[DFT-PBEsol] TiTaRuCo (P4mm) (remark: doubtful: it includes the strain energy of another functional's geometry): heat of formation = -0.38 eV/atom